{"formula": "amorphous form of InGaZnO4", "case": "O atom (bonded to 3 In and 1 Ga at 1.90 to 2.37 Å), pristine, quenched model 3", "xc": "HSE06 on r2SCAN geometries", "remark": "such values missed their lab check; a learned potential made the glass; the sign means little, as η is near 1", "oxygen-17 quadrupolar coupling C_Q [MHz]": 2.72}